Computed values

At the Meep, on r²SCAN+rVV10 level, Ni5Se8 (F-43m) shows a WGP ER (λ = 193 nm) of 21.7 dB and a transmittance of the wire-grid polariser at a wavelength of 193 nm of 29 %.
At the r2SCAN level, GaScSr2O5 (Ima2, #46) shows a modulus of elasticity in shear of 63 GPa and a Young's modulus of 162 GPa.
At the r2SCAN level, Pd8Mo (I4/mmm, #139) shows an intrinsic (phonon-limited) resistivity along the easy transport direction at 300 K of 16.68 μΩ·cm.
According to r²SCAN+rVV10, PbAg2F8 (C2/m, #12) has a theoretical density of 6.17 g/cm³, an energy relative to competing phases of 44 meV/atom and a crystal binding energy relative to isolated atoms of 3.15 eV/atom.
At the r²SCAN+rVV10 level, AlGaCu2S4 (I-4, #82) shows a formation energy per atom of -0.84 eV/atom.
According to phonons alone in r²SCAN, at 300 K, ZnLa3N (Pnma, #62) has a 300 K mean free path of conduction electrons of 4.3 nm and an electron-phonon resistivity ρe-ph at T = 300 K of 159.90 μΩ·cm.
According to r2SCAN, a (10-11)-oriented PrGeO surface (R-3m, #166) (remark: may be polar) has a surface energy per unit area of 0.97 J/m^2.
According to r²SCAN+U, CrAlZnO4 (Imma, #74) has a total magnetic moment per atom of 0.00 μB/atom.